First-principles data

amorphous In-Ga oxide (In:Ga = 3:1), In atom (bonded to 4 O; to 5 O without the defect; 2.33 Å from the defect) at an O vacancy (charge +2; the missing O was bonded to 3 In and 1 Ga; nearest metals Ga at 2.0 Å, In at 2.3 Å, In at 2.7 Å, In at 2.8 Å and In at 3.1 Å)
functional: r²SCAN
remark: such values missed their lab check, which had only other elements; a learned potential made the glass
¹¹⁵In C_Q: 242 MHz
quadrupolar asymmetry: 0.54

β-Si₃N₄ in #176, defect pair of aluminum incorporated on the silicon sublattice and oxygen incorporated on the nitrogen sublattice, on the N site with 3 Si neighbours at a mean 1.73 Å, net spin 0 μB at charge 0 and 1 μB at charge -1
functional: r²SCAN
remark: one charge is never the lowest (negative U); one vibration describes it poorly; from an extrapolated curve; such values missed their lab check
Huang–Rhys factor S for relaxation in charge state -1 from the geometry of charge state 0: 59